Simulation summary

GaMe3 adsorbed on Ge(111), with one H on each top Ge atom, undissociated, 0.80 molecules/nm² | r2SCAN+rVV10 | shortest Ga_ads–H_surf bond distance 2.08 Å